First-principles data

We ran scalar-relativistic ωB97M-V on an isolated neutral C–Lu atom pair (lowest electronic state found, relative to the separated-atom limit) (remark: not checked against measurements) and found that its V(r = 1.1 Å) is 22.50 eV, its V(r = 1.2 Å) is 12.66 eV, its V(r = 1.3 Å) is 6.610 eV, its V(r = 1.4 Å) is 2.905 eV, its V(r = 1.5 Å) is 0.544 eV and its V(r = 1.6 Å) is -0.951 eV. We ran scalar-relativistic Hartree-Fock on an isolated neutral Se–Rh atom pair (lowest electronic state found, relative to the separated-atom limit) (remark: not checked against measurements) and found that its V(r = 0.7 Å) is 720.3 eV, its V(r = 0.8 Å) is 446.1 eV, its V(r = 0.9 Å) is 281.5 eV, its V(r = 1 Å) is 177.2 eV, its V(r = 1.1 Å) is 109.6 eV and its V(r = 1.2 Å) is 68.09 eV.